Calculated properties

LuU2N3 in I4/mmm, tetragonal by r²SCAN (remark: the magnetic order is undecided) -> magnetic moment 0.0 μ_B/atom
GeVO3 in R-3, rhombohedral by r²SCAN+U -> magnetic moment 0.0 μ_B/atom
Ba5Sb3Cl in P63/mcm, hexagonal by GGA-PBE -> magnetic moment 0.0 μ_B/atom
BaSrSi in Pnma, orthorhombic by r²SCAN -> magnetic moment 0.0 μ_B/atom
Fr3AlCl6 in P21/m, monoclinic by r²SCAN+rVV10 -> magnetic moment 0.0 μ_B/atom
TlAl2AsO6 in P312, trigonal by r²SCAN+rVV10 -> magnetic moment 0.0 μ_B/atom
chalcopyrite lithium aluminum telluride by r²SCAN -> magnetic moment 0.0 μ_B/atom
CoBrCl in Pmn21, orthorhombic by r²SCAN -> magnetic moment 0.0 μ_B/atom
Fr4BaU3O12 in Im-3, cubic by r²SCAN -> magnetic moment 0.0 μ_B/atom
Bi2Te2Se in R-3m, rhombohedral by HSE06+D3 -> magnetic moment 0.0 μ_B/atom
BN (boron nitride) in P63/mmc, hexagonal by r²SCAN -> magnetic moment 0.0 μ_B/atom
Nb8Sb in R-3 by GGA-PBE -> magnetic moment 0.0 μ_B/atom
Sr2OsH6 in Fm-3m, cubic by GGA-PBE -> magnetic moment 0.0 μ_B/atom
Ca7Fe2O9 in Imm2, orthorhombic by r²SCAN+U -> magnetic moment 0.0 μ_B/atom
Na7Bi3O10 in P-1, triclinic by r²SCAN -> magnetic moment 0.0 μ_B/atom
ZnCr2F12 in R-3, rhombohedral by r²SCAN+U (remark: the magnetic order is undecided) -> magnetic moment 0.1 μ_B/atom